Relaxed structures from a DFT study of Pd on Al's site in Al7BN8 (Cm)

They can include metastable forms and reference structures, such as a clean host or a free molecule. Learned potentials proposed many of the starting structures, and made any amorphous part.

A periodic cell (Al41B6N48Pd, net moment 3 μB), relaxed in HSE06:
96
Lattice="9.7657 0 0.0055 4.8829 -9.1373 0.0027 -0.0177 0 -10.5579" pbc="T T T"
Al 4.982 -6.074 -10.55
N 12.871 -6.078 -10.54
N 8.018 -3.029 -10.535
Al 9.894 -3.046 -10.532
Al 5.06 -0.012 -10.545
N 5.309 -7.637 -9.634
Pd 7.4 -7.603 -9.597
N 10.366 -7.588 -9.627
Al 12.276 -7.578 -9.639
Al 2.481 -4.599 -9.643
N 10.369 -4.593 -9.629
N 5.486 -4.544 -9.635
Al 7.365 -4.514 -9.647
N 5.504 -1.559 -9.626
Al 7.376 -1.556 -9.636
Al 2.484 -1.501 -9.635
N 10.372 -1.493 -9.632
Al 4.953 -4.585 -7.856
Al 9.837 -4.559 -7.852
Al 4.956 -1.52 -7.854
Al 4.93 -7.607 -7.83
Al 9.874 -7.637 -7.831
N 12.779 -7.484 -7.774
N 3.034 -4.708 -7.797
N 7.919 -4.447 -7.8
N 7.925 -1.657 -7.792
Al 9.845 -1.532 -7.849
N 3.039 -1.401 -7.79
N 7.974 -7.79 -7.583
N 5.543 -6.095 -6.99
Al 7.379 -6.082 -6.959
N 10.592 -6.087 -7.005
B 12.217 -6.093 -6.988
Al 2.502 -3.053 -6.982
N 5.713 -3.051 -7.014
B 7.338 -3.042 -6.994
N 10.428 -3.048 -6.992
N 0.83 0 -7.006
B 2.465 -0.008 -6.951
N 5.556 -0.021 -6.981
Al 7.389 -0.011 -6.969
N 12.744 -6.093 -5.397
N 7.861 -3.042 -5.412
N 2.978 -0.02 -5.367
Al 4.877 -6.093 -5.274
Al 9.897 -6.09 -5.25
N 3.138 -3.051 -5.259
Al 5.015 -3.047 -5.259
Al 9.761 -3.047 -5.279
Al 0.136 -0.003 -5.251
Al 4.88 -0.008 -5.27
N 8.02 -6.08 -5.238
N 8.025 -0.003 -5.247
N 5.5 -7.588 -4.355
Al 7.381 -7.579 -4.361
N 10.38 -7.642 -4.358
Al 12.263 -7.649 -4.363
N 5.494 -4.593 -4.358
Al 7.373 -4.588 -4.373
Al 2.498 -4.538 -4.369
N 10.384 -4.54 -4.357
Al 2.493 -1.574 -4.358
N 10.378 -1.555 -4.352
N 5.501 -1.504 -4.354
Al 7.382 -1.492 -4.362
Al 4.964 -7.622 -2.576
Al 9.843 -7.603 -2.58
Al 9.845 -4.576 -2.581
Al 4.96 -4.55 -2.58
Al 4.958 -1.535 -2.577
Al 9.846 -1.513 -2.575
N 12.812 -7.746 -2.517
N 7.925 -7.477 -2.522
N 7.925 -4.67 -2.545
N 3.044 -4.437 -2.523
N 3.038 -1.669 -2.523
N 7.929 -1.388 -2.518
N 10.611 -9.136 -1.75
N 5.55 -9.136 -1.715
Al 7.386 -9.136 -1.724
N 5.714 -6.082 -1.742
B 7.348 -6.054 -1.748
N 10.44 -6.091 -1.728
Al 12.274 -6.09 -1.71
B 2.461 -3.046 -1.72
N 5.55 -3.042 -1.71
Al 7.39 -3.034 -1.7
N 10.6 -3.046 -1.731
B 7.344 -0.001 -1.732
N 7.914 -5.938 -0.259
N 2.984 -3.055 -0.124
N 3.219 -0.116 -0.051
N 7.847 -0.007 -0.132
Al 9.792 -6.086 -0.009
Al 4.883 -3.043 0.004
Al 9.745 -0.017 -0.009

A periodic cell (Al41B6N48Pd, charge +5), relaxed in DD-RSH-CAM with forces of up to 0.26 eV/Å left:
96
Lattice="9.7657 0 0.0055 4.8829 -9.1373 0.0027 -0.0177 0 -10.5579" pbc="T T T"
N 7.971 -9.097 -10.506
N 12.941 -6.079 -10.548
N 8.04 -3.056 -10.504
Al 9.925 -3.022 -10.541
Al 12.256 -7.647 -9.911
Al 7.342 -4.579 -9.752
N 5.597 -7.543 -9.679
N 10.283 -7.533 -9.663
N 10.456 -4.558 -9.671
Al 7.353 -1.551 -9.7
Pd 7.68 -7.384 -9.564
Al 2.539 -4.582 -9.649
N 5.481 -4.505 -9.625
Al 2.463 -1.467 -9.615
N 5.485 -1.501 -9.632
N 10.354 -1.448 -9.582
N 8.099 -5.456 -8.312
N 12.66 -7.832 -8.102
Al 4.673 -7.392 -8.037
Al 9.822 -4.721 -7.965
Al 10.733 -7.514 -7.875
Al 9.715 -1.694 -7.898
Al 5.025 -1.471 -7.865
Al 4.985 -4.503 -7.841
N 3.064 -4.655 -7.714
N 7.85 -1.754 -7.739
N 3.106 -1.461 -7.701
N 5.51 -8.934 -7.216
N 6.699 -8.58 -7.175
N 10.429 -9.082 -6.985
Al 7.213 -6.209 -6.965
N 5.419 -6.074 -7.015
N 10.353 -3.13 -7.032
Al 7.41 -0.101 -6.977
N 10.742 -5.96 -6.916
Al 2.442 -3.074 -6.923
N 5.733 -2.982 -6.948
B 12.176 -5.625 -6.707
B 7.181 -2.681 -6.733
B 2.799 -0.44 -6.711
N 12.75 -5.995 -5.36
N 7.837 -2.999 -5.418
N 12.86 -9.115 -5.253
Al 4.867 -6.052 -5.259
N 7.99 -6.124 -5.334
Al 9.75 -3.046 -5.287
N 3.083 -0.112 -5.324
Al 9.87 -9.129 -5.231
Al 9.867 -6.072 -5.239
N 3.095 -3.039 -5.22
Al 4.963 -3.032 -5.194
Al 4.888 -9.131 -5.053
N 5.514 -7.58 -4.4
Al 7.394 -7.595 -4.365
N 10.372 -7.604 -4.361
Al 12.23 -7.59 -4.356
N 5.501 -4.575 -4.365
Al 7.359 -4.607 -4.393
N 10.343 -4.52 -4.355
N 10.392 -1.542 -4.375
Al 2.461 -4.48 -4.271
N 5.506 -1.498 -4.328
Al 7.357 -1.471 -4.293
Al 2.507 -1.606 -4.25
N 12.821 -7.72 -2.554
Al 4.958 -7.603 -2.589
Al 9.865 -7.585 -2.576
N 7.932 -7.483 -2.567
N 7.937 -4.689 -2.561
Al 9.852 -4.556 -2.574
Al 4.978 -4.517 -2.583
Al 9.852 -1.506 -2.553
N 3.062 -4.384 -2.485
N 3.056 -1.634 -2.452
Al 4.975 -1.522 -2.543
N 7.945 -1.39 -2.524
B 7.33 -6.12 -1.868
N 5.726 -6.075 -1.806
N 10.477 -6.069 -1.751
B 7.372 -0.023 -1.754
N 5.56 -9.114 -1.744
Al 7.379 -9.096 -1.706
N 10.608 -9.117 -1.732
Al 12.309 -6.052 -1.732
B 2.476 -3.011 -1.69
N 5.577 -3.03 -1.695
Al 7.407 -3.043 -1.699
N 10.615 -3.018 -1.728
N 7.926 -5.948 -0.414
N 7.906 -0.042 -0.227
Al 5.065 -6.028 -0.06
Al 9.844 -6.001 -0.059
N 3 -2.993 -0.074
Al 4.947 -9.1 -0.029
Al 9.891 -9.12 0.002
Al 4.89 -3.006 -0.003

A periodic cell (Al41B6N48Pd, charge +4, net moment 1 μB), relaxed in DD-RSH-CAM with forces of up to 0.18 eV/Å left:
96
Lattice="9.7657 0 0.0055 4.8829 -9.1373 0.0027 -0.0177 0 -10.5579" pbc="T T T"
N 7.968 -9.097 -10.511
Al 9.876 -9.119 -10.546
N 8.028 -3.068 -10.503
Al 9.916 -3.027 -10.537
Al 12.267 -7.649 -9.898
N 5.561 -7.559 -9.675
N 10.309 -7.538 -9.667
Al 7.344 -4.6 -9.747
N 10.447 -4.566 -9.669
Al 7.364 -1.558 -9.68
Al 2.531 -4.586 -9.643
N 5.481 -4.506 -9.626
Al 2.461 -1.462 -9.608
N 5.489 -1.505 -9.629
N 10.358 -1.464 -9.602
Pd 7.624 -7.399 -9.523
N 8.081 -5.467 -8.29
N 12.666 -7.826 -8.09
Al 4.707 -7.471 -7.974
Al 9.804 -4.701 -7.959
Al 10.743 -7.51 -7.877
Al 9.777 -1.595 -7.877
Al 5.011 -1.466 -7.862
Al 4.987 -4.514 -7.84
N 3.059 -4.645 -7.716
N 7.871 -1.743 -7.739
N 3.097 -1.46 -7.7
N 6.789 -8.457 -7.239
N 5.494 -8.965 -7.096
N 10.427 -9.077 -6.983
Al 7.196 -6.308 -6.974
N 5.406 -6.074 -7.009
N 10.35 -3.104 -7.042
N 5.739 -2.976 -6.953
Al 7.413 -0.1 -6.967
N 10.736 -5.952 -6.92
Al 2.44 -3.059 -6.923
B 12.175 -5.618 -6.711
B 7.193 -2.672 -6.741
B 2.796 -0.375 -6.741
N 12.746 -5.991 -5.359
N 7.839 -2.998 -5.419
N 12.874 -9.112 -5.25
Al 4.867 -6.053 -5.257
N 7.988 -6.131 -5.341
Al 9.752 -3.031 -5.295
N 3.08 -0.117 -5.322
Al 4.952 -9.105 -5.199
Al 9.861 -9.129 -5.229
Al 9.863 -6.071 -5.241
N 3.097 -3.038 -5.217
Al 4.968 -3.028 -5.197
N 5.51 -7.574 -4.393
Al 7.386 -7.601 -4.371
N 10.38 -7.603 -4.364
Al 12.244 -7.601 -4.358
N 5.503 -4.572 -4.367
Al 7.362 -4.61 -4.406
N 10.34 -4.515 -4.36
N 10.381 -1.524 -4.386
Al 2.459 -4.479 -4.273
Al 2.492 -1.598 -4.262
N 5.516 -1.496 -4.327
Al 7.375 -1.457 -4.299
Al 4.958 -7.614 -2.604
Al 9.864 -7.585 -2.582
N 7.933 -7.488 -2.572
N 7.93 -4.695 -2.568
Al 9.844 -4.556 -2.578
Al 4.979 -4.523 -2.585
Al 9.851 -1.499 -2.579
N 12.817 -7.722 -2.544
N 3.059 -4.388 -2.485
N 3.052 -1.637 -2.456
Al 4.973 -1.523 -2.547
N 7.941 -1.397 -2.517
B 7.332 -6.127 -1.855
N 5.721 -6.081 -1.799
B 7.37 -0.027 -1.751
N 5.557 -9.118 -1.748
Al 7.375 -9.097 -1.711
N 10.603 -9.118 -1.729
N 10.469 -6.07 -1.749
Al 12.301 -6.054 -1.733
Al 7.402 -3.051 -1.7
B 2.468 -3.011 -1.691
N 5.57 -3.033 -1.697
N 10.606 -3.019 -1.731
N 7.918 -5.989 -0.396
N 7.908 -0.046 -0.222
Al 9.836 -6.014 -0.053
N 2.997 -2.995 -0.073
Al 4.948 -9.121 -0.035
N 12.954 -6.08 0.007
Al 5.058 -6.031 -0.05
Al 4.888 -3.007 -0.001

A periodic cell (Al41B6N48Pd, charge +3), relaxed in DD-RSH-CAM with forces of up to 0.12 eV/Å left:
96
Lattice="9.7657 0 0.0055 4.8829 -9.1373 0.0027 -0.0177 0 -10.5579" pbc="T T T"
N 7.955 -9.109 -10.497
Al 9.871 -9.108 -10.529
N 8.022 -3.085 -10.504
Al 9.909 -3.047 -10.539
Al 12.28 -7.656 -9.884
Al 7.358 -4.644 -9.751
N 5.484 -7.578 -9.678
N 10.357 -7.548 -9.662
N 10.432 -4.586 -9.667
Al 7.361 -1.576 -9.674
Al 2.518 -4.594 -9.64
N 5.486 -4.513 -9.627
Al 2.46 -1.467 -9.595
N 5.485 -1.509 -9.628
N 10.356 -1.484 -9.622
Pd 7.5 -7.456 -9.436
N 8.064 -5.45 -8.244
N 12.678 -7.824 -8.072
Al 4.73 -7.509 -7.94
Al 10.754 -7.51 -7.872
Al 9.786 -4.696 -7.949
Al 9.812 -1.559 -7.883
Al 4.994 -1.463 -7.862
Al 4.996 -4.522 -7.84
N 3.058 -4.639 -7.715
N 7.883 -1.742 -7.741
N 3.088 -1.46 -7.706
N 6.946 -8.31 -7.43
N 5.56 -8.98 -7.109
N 10.432 -9.08 -6.981
N 5.399 -6.073 -7.002
N 10.352 -3.094 -7.046
N 5.74 -2.97 -6.956
Al 7.42 -0.103 -6.965
Al 7.194 -6.368 -6.949
N 10.736 -5.947 -6.916
Al 2.443 -3.044 -6.924
B 2.771 -0.29 -6.809
B 12.176 -5.612 -6.71
B 7.199 -2.67 -6.748
N 12.746 -5.985 -5.353
N 7.84 -2.99 -5.42
N 12.905 -9.107 -5.257
N 7.993 -6.12 -5.32
Al 4.868 -6.043 -5.256
Al 9.755 -3.022 -5.299
N 3.053 -0.098 -5.35
Al 5.008 -9.085 -5.245
Al 9.834 -9.122 -5.238
Al 9.862 -6.067 -5.236
N 3.102 -3.034 -5.216
Al 4.972 -3.019 -5.201
N 5.512 -7.559 -4.385
Al 7.389 -7.596 -4.372
N 10.386 -7.604 -4.364
Al 12.253 -7.605 -4.364
N 5.501 -4.561 -4.364
Al 7.364 -4.605 -4.402
N 10.343 -4.509 -4.358
N 10.384 -1.516 -4.391
Al 2.458 -4.472 -4.272
Al 2.495 -1.579 -4.282
N 5.516 -1.483 -4.331
Al 7.383 -1.445 -4.306
Al 4.957 -7.61 -2.602
Al 9.862 -7.587 -2.581
N 7.938 -7.498 -2.574
N 7.927 -4.688 -2.574
Al 9.836 -4.559 -2.575
Al 4.979 -4.525 -2.583
Al 9.854 -1.497 -2.589
N 12.812 -7.723 -2.541
N 3.057 -4.392 -2.484
N 3.05 -1.632 -2.459
Al 4.971 -1.52 -2.548
N 7.938 -1.398 -2.518
N 5.555 -9.117 -1.75
N 5.717 -6.078 -1.796
B 7.348 -6.124 -1.821
Al 7.375 -9.089 -1.701
N 10.598 -9.12 -1.722
N 10.457 -6.072 -1.74
Al 12.289 -6.057 -1.724
Al 7.401 -3.059 -1.701
B 2.465 -3.01 -1.691
N 5.566 -3.03 -1.697
N 10.604 -3.019 -1.734
B 7.364 -0.031 -1.746
N 7.893 -6.064 -0.357
N 7.905 -0.059 -0.219
Al 5.054 -6.029 -0.051
N 2.995 -3.003 -0.074
N 12.952 -6.082 0.008
Al 9.789 -6.05 -0.038
Al 4.888 -3.015 0.003
Al 0.049 -0.009 -0.046

A periodic cell (Al41B6N48Pd, charge +2, net moment 1 μB), relaxed in DD-RSH-CAM with forces of up to 0.19 eV/Å left:
96
Lattice="9.7657 0 0.0055 4.8829 -9.1373 0.0027 -0.0177 0 -10.5579" pbc="T T T"
Al 4.873 -3.021 -10.553
N 8.018 -9.121 -10.507
Al 9.886 -9.104 -10.522
N 8.022 -3.091 -10.506
Al 9.909 -3.045 -10.539
Al 12.334 -7.647 -9.873
Al 7.367 -4.662 -9.752
N 5.325 -7.584 -9.678
N 10.435 -7.551 -9.686
Al 2.501 -4.583 -9.653
N 10.42 -4.585 -9.668
Al 7.364 -1.581 -9.68
N 5.488 -4.522 -9.631
N 5.498 -1.522 -9.625
N 10.368 -1.48 -9.63
Al 2.481 -1.442 -9.623
Pd 7.468 -7.429 -9.407
N 8.062 -5.366 -8.198
N 12.668 -7.805 -8.036
Al 4.721 -7.512 -7.949
Al 10.759 -7.507 -7.894
Al 9.785 -4.682 -7.946
Al 4.994 -1.461 -7.867
Al 9.824 -1.546 -7.89
Al 5.006 -4.529 -7.845
N 3.061 -4.64 -7.721
N 7.889 -1.734 -7.74
N 3.09 -1.459 -7.71
N 6.951 -8.307 -7.448
N 5.557 -8.98 -7.101
N 10.428 -9.077 -6.985
Al 7.203 -6.363 -6.96
N 5.403 -6.077 -6.999
N 10.36 -3.081 -7.045
N 5.741 -2.968 -6.956
Al 7.416 -0.096 -6.962
N 10.733 -5.946 -6.919
Al 2.45 -3.043 -6.933
B 7.203 -2.671 -6.753
B 2.764 -0.285 -6.817
B 12.178 -5.626 -6.723
N 12.747 -5.988 -5.355
N 7.841 -2.99 -5.419
N 3.052 -0.102 -5.351
N 12.902 -9.111 -5.251
N 7.99 -6.127 -5.316
Al 4.871 -6.048 -5.258
Al 9.758 -3.021 -5.302
Al 5.008 -9.084 -5.246
Al 9.831 -9.124 -5.243
Al 9.86 -6.07 -5.242
N 3.102 -3.035 -5.221
Al 4.972 -3.021 -5.203
N 5.51 -7.561 -4.378
Al 7.386 -7.6 -4.367
N 10.386 -7.608 -4.366
Al 12.255 -7.606 -4.359
N 5.5 -4.564 -4.363
Al 7.364 -4.61 -4.4
N 10.341 -4.51 -4.36
N 10.382 -1.517 -4.389
Al 2.458 -4.474 -4.28
Al 2.495 -1.58 -4.284
N 5.515 -1.485 -4.332
Al 7.382 -1.447 -4.304
Al 4.964 -7.614 -2.588
Al 9.858 -7.593 -2.578
N 7.938 -7.503 -2.571
N 7.924 -4.682 -2.577
Al 9.829 -4.561 -2.575
Al 4.978 -4.534 -2.576
Al 9.859 -1.496 -2.581
N 12.816 -7.721 -2.54
N 3.055 -4.396 -2.497
N 3.049 -1.642 -2.473
Al 4.967 -1.522 -2.546
N 7.942 -1.402 -2.523
N 5.717 -6.081 -1.781
B 7.35 -6.124 -1.799
N 5.568 -9.122 -1.74
Al 7.396 -9.096 -1.672
N 10.604 -9.127 -1.732
N 10.447 -6.073 -1.748
Al 12.276 -6.054 -1.725
Al 7.404 -3.058 -1.699
B 2.469 -3.013 -1.692
N 5.567 -3.033 -1.7
N 10.605 -3.024 -1.737
B 7.356 -0.036 -1.738
N 7.898 -6.085 -0.343
N 7.896 -0.072 -0.223
N 2.997 -3.006 -0.083
Al 4.915 -9.131 -0.034
Al 9.787 -6.073 -0.03
Al 5.018 -6.048 -0.035
N 12.918 -6.049 -0.009

A periodic cell (Al41B6N48Pd, charge +1), relaxed in DD-RSH-CAM with forces of up to 0.23 eV/Å left:
96
Lattice="9.7657 0 0.0055 4.8829 -9.1373 0.0027 -0.0177 0 -10.5579" pbc="T T T"
N 12.908 -6.097 -10.526
N 8.017 -3.03 -10.549
Al 9.896 -3.032 -10.536
N 3.13 -0.014 -10.544
Al 5.045 -0.003 -10.547
N 10.384 -4.59 -9.655
Al 7.355 -4.509 -9.678
N 5.574 -7.603 -9.626
N 10.243 -7.558 -9.62
Al 12.227 -7.563 -9.632
Al 2.5 -4.595 -9.644
N 5.481 -4.532 -9.644
Al 7.374 -1.556 -9.642
Al 2.455 -1.488 -9.588
N 5.489 -1.536 -9.634
N 10.354 -1.48 -9.618
Pd 7.595 -7.485 -9.548
Al 4.962 -4.595 -7.857
N 7.935 -4.559 -7.87
Al 9.836 -4.594 -7.877
Al 4.945 -1.526 -7.853
Al 9.852 -7.66 -7.786
Al 4.98 -7.634 -7.825
N 12.812 -7.522 -7.817
N 3.037 -4.721 -7.792
N 7.903 -1.683 -7.788
Al 9.826 -1.563 -7.836
N 3.033 -1.438 -7.773
N 7.914 -7.912 -7.606
N 5.542 -6.108 -6.994
Al 7.369 -6.113 -6.958
N 10.601 -6.11 -7.012
B 12.225 -6.08 -6.982
Al 2.488 -3.078 -6.966
N 5.709 -3.051 -7.013
N 10.415 -3.082 -7.002
B 7.303 -2.978 -6.961
N 0.811 -0.041 -6.99
N 5.557 -0.034 -6.977
Al 7.391 -0.019 -6.971
B 2.448 -0.064 -6.913
N 12.743 -6.099 -5.405
N 7.853 -3.042 -5.43
Al 4.873 -6.1 -5.28
N 8.023 -6.102 -5.259
Al 9.901 -6.095 -5.253
Al 5 -3.05 -5.254
Al 9.759 -3.056 -5.286
N 2.974 -0.046 -5.347
Al 4.875 -0.023 -5.262
N 8.015 -0.008 -5.251
N 3.127 -3.055 -5.244
Al 0.122 -0.017 -5.242
Al 12.255 -7.654 -4.373
N 5.491 -7.597 -4.364
Al 7.371 -7.593 -4.376
N 10.377 -7.649 -4.366
N 5.489 -4.597 -4.374
Al 7.366 -4.598 -4.402
Al 2.493 -4.542 -4.365
N 10.382 -4.546 -4.368
Al 7.373 -1.488 -4.361
Al 2.48 -1.581 -4.338
N 10.364 -1.566 -4.342
N 5.496 -1.513 -4.346
Al 4.95 -7.614 -2.593
Al 9.844 -7.592 -2.594
N 7.926 -7.471 -2.551
N 7.924 -4.653 -2.584
Al 9.849 -4.562 -2.599
Al 4.954 -4.535 -2.597
Al 4.959 -1.528 -2.573
Al 9.837 -1.502 -2.568
N 12.801 -7.741 -2.521
N 3.041 -4.424 -2.515
N 3.036 -1.634 -2.485
N 7.92 -1.371 -2.512
N 5.699 -6.072 -1.779
B 7.34 -6.038 -1.812
N 5.538 -9.117 -1.712
Al 7.363 -9.086 -1.727
N 10.599 -9.121 -1.735
B 12.23 -9.121 -1.736
N 10.451 -6.08 -1.746
Al 12.287 -6.082 -1.707
B 2.453 -3.024 -1.709
N 5.547 -3.036 -1.713
Al 7.385 -3.029 -1.716
N 10.596 -3.033 -1.73
N 7.868 -5.995 -0.347
N 12.748 -9.11 -0.094
Al 9.777 -6.037 -0.062
N 2.984 -3.017 -0.109
Al 4.903 -9.128 0.002
Al 5.053 -6.064 -0.016
Al 4.882 -3.031 -0.004

A periodic cell (Al41B6N48Pd, net moment 1 μB), relaxed in DD-RSH-CAM with forces of up to 0.14 eV/Å left:
96
Lattice="9.7657 0 0.0055 4.8829 -9.1373 0.0027 -0.0177 0 -10.5579" pbc="T T T"
Al 4.904 -9.108 -10.541
N 12.888 -6.093 -10.53
N 8.019 -3.024 -10.544
Al 9.896 -3.027 -10.531
Al 5.029 -0.013 -10.546
Al 7.354 -4.514 -9.678
N 5.508 -7.582 -9.61
N 10.263 -7.563 -9.619
Al 12.227 -7.564 -9.631
Al 2.487 -4.598 -9.649
N 10.367 -4.59 -9.645
N 5.479 -4.528 -9.641
Al 2.482 -1.474 -9.614
N 5.512 -1.543 -9.628
Al 7.387 -1.547 -9.642
N 10.371 -1.479 -9.621
Pd 7.567 -7.422 -9.512
Al 4.955 -4.596 -7.859
Al 9.832 -4.579 -7.864
Al 4.956 -1.532 -7.854
Al 9.835 -7.666 -7.792
Al 4.97 -7.62 -7.832
N 12.793 -7.504 -7.796
N 3.03 -4.723 -7.799
N 7.915 -4.48 -7.821
N 7.922 -1.671 -7.796
Al 9.84 -1.551 -7.842
N 3.042 -1.436 -7.778
N 7.915 -7.885 -7.568
N 5.537 -6.101 -6.984
Al 7.368 -6.12 -6.961
N 10.585 -6.109 -7.01
B 12.219 -6.102 -6.993
Al 2.497 -3.073 -6.975
N 5.709 -3.062 -7.015
B 7.332 -3.05 -6.997
N 10.423 -3.071 -6.997
N 0.812 -0.03 -6.987
N 5.558 -0.037 -6.974
Al 7.392 -0.024 -6.971
B 2.458 -0.041 -6.914
N 12.742 -6.104 -5.4
N 7.861 -3.05 -5.422
Al 4.874 -6.1 -5.273
N 8.018 -6.096 -5.251
Al 9.894 -6.098 -5.251
N 3.132 -3.062 -5.252
Al 5.008 -3.052 -5.259
Al 9.761 -3.057 -5.282
N 2.976 -0.05 -5.336
Al 4.876 -0.026 -5.26
Al 0.126 -0.016 -5.242
N 8.017 -0.01 -5.247
N 10.378 -7.65 -4.362
Al 12.258 -7.657 -4.367
N 5.495 -7.598 -4.36
Al 7.377 -7.593 -4.368
N 5.489 -4.596 -4.367
Al 7.368 -4.596 -4.396
Al 2.497 -4.548 -4.368
N 10.386 -4.549 -4.366
Al 7.38 -1.497 -4.363
Al 2.484 -1.589 -4.341
N 10.367 -1.567 -4.341
N 5.502 -1.516 -4.345
Al 4.962 -7.616 -2.584
Al 9.843 -7.599 -2.586
N 7.925 -4.646 -2.584
Al 9.846 -4.564 -2.596
Al 4.955 -4.538 -2.589
Al 4.958 -1.529 -2.57
Al 9.844 -1.501 -2.562
N 12.81 -7.739 -2.52
N 7.928 -7.474 -2.546
N 3.043 -4.434 -2.521
N 3.036 -1.657 -2.509
N 7.929 -1.375 -2.514
N 5.697 -6.07 -1.768
B 7.343 -6.03 -1.791
N 5.549 -9.119 -1.708
Al 7.385 -9.106 -1.709
N 10.615 -9.125 -1.736
B 12.235 -9.122 -1.729
N 10.447 -6.083 -1.743
Al 12.283 -6.085 -1.706
B 2.46 -3.03 -1.711
N 5.55 -3.036 -1.71
Al 7.389 -3.028 -1.71
N 10.597 -3.038 -1.728
N 7.866 -5.954 -0.34
N 12.758 -9.109 -0.099
Al 9.761 -6.047 -0.055
N 2.982 -3.043 -0.114
Al 5.038 -6.068 0.002
Al 4.881 -3.028 0.002
N 3.203 -0.096 -0.038

A periodic cell (Al41B6N48Pd, charge -1, net moment 2 μB), relaxed in DD-RSH-CAM with forces of up to 0.15 eV/Å left:
96
Lattice="9.7657 0 0.0055 4.8829 -9.1373 0.0027 -0.0177 0 -10.5579" pbc="T T T"
Al 4.995 -6.093 -10.55
N 12.868 -6.075 -10.544
N 8.015 -3.018 -10.543
Al 9.89 -3.038 -10.531
Al 5.026 -0.008 -10.541
Al 2.474 -4.601 -9.652
Al 7.367 -4.528 -9.689
N 5.314 -7.632 -9.629
N 10.352 -7.583 -9.625
Al 12.27 -7.573 -9.641
N 10.361 -4.594 -9.64
N 5.483 -4.544 -9.645
N 5.505 -1.556 -9.629
Al 7.375 -1.551 -9.649
Al 2.489 -1.465 -9.629
N 10.373 -1.492 -9.629
Pd 7.477 -7.49 -9.543
Al 4.961 -4.603 -7.865
Al 9.831 -4.576 -7.863
Al 4.956 -1.532 -7.857
Al 9.835 -7.664 -7.818
Al 4.949 -7.622 -7.847
N 12.778 -7.494 -7.773
N 3.034 -4.719 -7.802
N 7.914 -4.463 -7.811
N 7.928 -1.661 -7.804
Al 9.851 -1.541 -7.849
N 3.046 -1.429 -7.781
N 7.967 -7.851 -7.51
N 5.543 -6.108 -6.99
Al 7.382 -6.132 -6.96
N 10.582 -6.104 -7.008
B 12.213 -6.112 -6.997
Al 2.501 -3.066 -6.984
N 5.709 -3.065 -7.019
B 7.341 -3.061 -7.009
N 10.426 -3.065 -6.998
N 0.821 -0.018 -6.989
N 5.56 -0.041 -6.976
Al 7.388 -0.019 -6.97
B 2.477 -0.003 -6.913
N 12.744 -6.104 -5.396
N 7.863 -3.049 -5.425
Al 4.876 -6.103 -5.279
Al 9.887 -6.1 -5.255
N 3.131 -3.064 -5.257
Al 5.007 -3.054 -5.265
Al 9.762 -3.058 -5.286
N 2.975 -0.052 -5.316
Al 4.872 -0.022 -5.268
N 8.012 -6.084 -5.236
Al 0.132 -0.014 -5.246
N 8.021 -0.01 -5.247
N 10.379 -7.651 -4.364
Al 12.26 -7.657 -4.365
N 5.496 -7.597 -4.357
Al 7.38 -7.589 -4.357
Al 2.496 -4.55 -4.371
N 5.485 -4.597 -4.368
Al 7.365 -4.588 -4.394
N 10.386 -4.551 -4.367
N 5.5 -1.518 -4.35
Al 7.378 -1.499 -4.369
Al 2.483 -1.592 -4.339
N 10.366 -1.569 -4.345
Al 4.966 -7.619 -2.577
Al 9.839 -7.603 -2.585
N 7.922 -4.631 -2.593
Al 9.838 -4.574 -2.593
Al 4.956 -4.548 -2.586
Al 4.951 -1.534 -2.572
Al 9.842 -1.509 -2.567
N 12.811 -7.742 -2.523
N 7.928 -7.476 -2.537
N 3.043 -4.441 -2.53
N 3.032 -1.671 -2.515
N 7.925 -1.385 -2.525
N 5.703 -6.073 -1.758
B 7.357 -6.019 -1.76
N 5.55 -9.133 -1.717
Al 7.39 -9.115 -1.694
N 10.607 -9.134 -1.746
N 10.442 -6.089 -1.744
Al 12.273 -6.088 -1.709
B 2.46 -3.036 -1.711
N 5.547 -3.041 -1.713
Al 7.388 -3.03 -1.708
N 10.594 -3.046 -1.731
B 7.343 0.001 -1.725
N 7.908 -5.9 -0.339
N 2.981 -3.052 -0.119
N 7.855 -0.001 -0.132
Al 4.884 -9.132 0.001
Al 9.76 -6.08 -0.035
Al 4.879 -3.042 0.002
N 3.208 -0.098 -0.04
